DFT results

1. InIr4Y (space group F-43m), lattice parameters set to YNi4In values: r2SCAN meta-GGA density of states N(E) averaged over approximately EF ± 0.2 eV 0.700 states/eV per atom, direction-averaged Drude plasma frequency 4.044 eV, direction-averaged ρλ 11.13 10⁻¹⁶ Ω m²
2. Ag3Au2 (space group I4/mmm), pressurized to 3 GPa: r2SCAN meta-GGA density of states N(E) averaged over approximately EF ± 0.2 eV 0.250 states/eV per atom
3. BPt (space group I4_1/amd): vdW-DF-C09 density of states N(E) averaged over approximately EF ± 0.2 eV 0.471 states/eV per atom
4. ScRuPtSn (space group I-4m2): r²SCAN+rVV10 density of states N(E) averaged over approximately EF ± 0.2 eV 0.247 states/eV per atom, ⟨vF⟩ 7.832 10⁵ m/s
5. Heusler AlNi2Ti: DFT (PBEsol) density of states N(E) averaged over approximately EF ± 0.2 eV 0.854 states/eV per atom, ⟨vF⟩ 3.072 10⁵ m/s
6. AlNbPtRu (space group I-4m2): DFT-LDA density of states N(E) averaged over approximately EF ± 0.2 eV 0.388 states/eV per atom, ⟨vF⟩ 3.232 10⁵ m/s
7. blue gold (AuIn2), +0.8% uniaxial strain parallel to [111]: r2SCAN meta-GGA density of states N(E) averaged over approximately EF ± 0.2 eV 0.332 states/eV per atom, ⟨vF⟩ 12.06 10⁵ m/s, energy relative to the unstrained structure 0.065 meV atom⁻¹, applied uniaxial stress (σ > 0 for tension) 0.281 GPa
8. Au3InBi2 (space group I4/mmm): DFT-LDA (remark: doubtful) density of states N(E) averaged over approximately EF ± 0.2 eV 0.457 states/eV per atom
9. AgAl7 (space group C2/m): WC density of states N(E) averaged over approximately EF ± 0.2 eV 0.377 states/eV per atom
10. GaMnSi (space group I4/mmm), +2% equibiaxial strain in (001): r2SCAN meta-GGA density of states N(E) averaged over approximately EF ± 0.2 eV 0.381 states/eV per atom, energy relative to the unstrained structure 10.10 meV atom⁻¹, half-trace of the in-plane stress tensor (compression negative) 6.085 GPa
11. Cu2HgPbS4 (space group I-42m), -1% equibiaxial strain in (001): r2SCAN meta-GGA density of states N(E) averaged over approximately EF ± 0.2 eV 0.251 states/eV per atom, energy relative to the unstrained structure 0.828 meV atom⁻¹, half-trace of the in-plane stress tensor (compression negative) -0.596 GPa
12. CrNb6 (space group C2/m): r2SCAN meta-GGA density of states N(E) averaged over approximately EF ± 0.2 eV 1.211 states/eV per atom
13. CaNi3 (space group R-3m): HSE06 hybrid DFT (remark: doubtful: the cells may be in different spin or electronic states, so their differences needn't come from the stated change) density of states N(E) averaged over approximately EF ± 0.2 eV 0.606 states/eV per atom
14. BaSr3Zn2 (space group P4mm): HSE06 hybrid DFT density of states N(E) averaged over approximately EF ± 0.2 eV 0.838 states/eV per atom
15. MoRh2Zr3 (space group P4/mmm): DFT-LDA density of states N(E) averaged over approximately EF ± 0.2 eV 0.677 states/eV per atom
16. Ti4Co3Cu (space group Pmmm): TPSS density of states N(E) averaged over approximately EF ± 0.2 eV 0.859 states/eV per atom, spin polarisation near the Fermi level 46.20 %, maximum atom-resolved spin moment 0.985 Bohr magnetons
17. AgCu5Sn2 (space group Amm2): OFR2 (remark: doubtful) density of states N(E) averaged over approximately EF ± 0.2 eV 0.285 states/eV per atom
18. Cu4InLu (space group F-43m): r2SCAN meta-GGA density of states N(E) averaged over approximately EF ± 0.2 eV 0.102 states/eV per atom, arithmetic mean of the Voigt and Reuss shear moduli 62.36 GPa, Hill-averaged Young's modulus 159.7 GPa, elastic tensor component C11 191.2 GPa, elastic tensor component C12 86.45 GPa, elastic tensor component C44 70.07 GPa
19. As2CaCu2 (space group P-3m1), lattice parameters set to CaMn2As2 values: MS-B86bl density of states N(E) averaged over approximately EF ± 0.2 eV 0.734 states/eV per atom
20. CuMoTiZr (space group F-43m): r2SCAN meta-GGA density of states N(E) averaged over approximately EF ± 0.2 eV 0.737 states/eV per atom, ⟨vF⟩ 3.815 10⁵ m/s, direction-averaged Drude plasma frequency 4.504 eV, direction-averaged ρλ 10.18 10⁻¹⁶ Ω m²
21. BMn2 (space group I4/mcm), lattice parameters set to Co2B values: DFT (PBEsol) density of states N(E) averaged over approximately EF ± 0.2 eV 0.916 states/eV per atom
22. Cu2Sb-type AlGeMn (space group P4/nmm), -1% uniaxial strain parallel to [001]: r2SCAN meta-GGA density of states N(E) averaged over approximately EF ± 0.2 eV 0.327 states/eV per atom, spin polarisation near the Fermi level 45.55 %, maximum atom-resolved spin moment 2.583 Bohr magnetons, energy relative to the unstrained structure 1.071 meV atom⁻¹, applied uniaxial stress (σ > 0 for tension) -2.448 GPa; vs observed: unstrained AlGeMn (Cu2Sb type, P4/nmm): ordered moment 1.7 μB (for Mn, M(I) site)
23. Pt3Rh (space group Pmmm): DFT-LDA density of states N(E) averaged over approximately EF ± 0.2 eV 1.762 states/eV per atom
24. Au2CuSn (space group R3m), -1% biaxial strain in the (10-10) plane: vdW-DF-cx density of states N(E) averaged over approximately EF ± 0.2 eV 0.357 states/eV per atom, ⟨vF⟩ 9.390 10⁵ m/s, half-trace of the in-plane stress tensor (compression negative) -0.354 GPa
25. AlCuIr2 (space group P4mm), lattice parameters set to Ag2CuAl values: BLYP density of states N(E) averaged over approximately EF ± 0.2 eV 1.047 states/eV per atom, ⟨vF⟩ 2.814 10⁵ m/s
26. LuPb (space group Cmcm): HSE06 hybrid DFT density of states N(E) averaged over approximately EF ± 0.2 eV 0.414 states/eV per atom, ⟨vF⟩ 6.290 10⁵ m/s
27. AuCuMgY (space group F-43m): DFT (PBEsol) density of states N(E) averaged over approximately EF ± 0.2 eV 0.654 states/eV per atom, ⟨vF⟩ 5.606 10⁵ m/s, arithmetic mean of the Voigt and Reuss shear moduli 20.87 GPa, Hill-averaged Young's modulus 57.96 GPa, elastic tensor component C11 113.8 GPa, elastic tensor component C12 72.90 GPa
28. Cd2Fe3Si (space group R-3m), ε_biax = +2.4% in the (0001) plane, all other strains zero: WC density of states N(E) averaged over approximately EF ± 0.2 eV 0.883 states/eV per atom, spin polarisation near the Fermi level -56.07 %, maximum atom-resolved spin moment 2.223 Bohr magnetons
29. Ag5Y (space group P4/mmm), on the lattice of Mg5Y: DFT-LDA density of states N(E) averaged over approximately EF ± 0.2 eV 0.557 states/eV per atom
30. Al5Ir (space group Pmmm): optB88-vdW density of states N(E) averaged over approximately EF ± 0.2 eV 0.362 states/eV per atom
31. CuGeSiTa (space group P4/nmm), lattice parameters set to HfCuGeSi values: r²SCAN+SOC density of states N(E) averaged over approximately EF ± 0.2 eV 0.228 states/eV per atom
32. AlCuRh2 (space group Fm-3m): LAK density of states N(E) averaged over approximately EF ± 0.2 eV 0.823 states/eV per atom, ⟨vF⟩ 4.194 10⁵ m/s